Computed values

A surface Hf atom (bonded to 4 O and 2 H, and to Si of the adsorbate; 0.8 Å below the adsorbate-free surface's top heavy atom) beside intact adsorbed Si2H6 on clean m-HfO2(001) (adsorbate coverage of 0.95 per nm²) was studied in r2SCAN ΔSCF on r2SCAN+rVV10 geometries (remark: its lab check passed, but had no case like this; the surface is metastable, as it has a lower form; its calibration, in a metal, may not carry over; at best metastable, as a reacted form is lower; a bond of the surface opens; less sure for a transition metal in a compound), where its BE(Hf 4f7/2) relative to E_vac of the surface prior to adsorption (single-line experimental calibration) equals 21.94 eV.